DFT results

Compound & System & Functional & Remark & Oxygen–silicon bond length [Å] & r(O_surf–Si_ads) [Å] \\
\hline
OH-terminated α-cristobalite SiO2(101) bearing 4.9 single Si–OH groups per square nanometer & surface O atom (bonded to Si, and to Si of the adsorbate; level with the adsorbate-free surface's top heavy atom) beside the adsorbed product of the step O-SiMe2(NMe2)* + H → O-SiMe2(NMeCH2)* + H2 (earlier: SiMe2(NMe2)2 binds at O-H and loses NMe2 as HNMe2), coverage 0.61 per nm² & r2SCAN+rVV10 & the product may have lower forms & 1.61 & 1.64 \\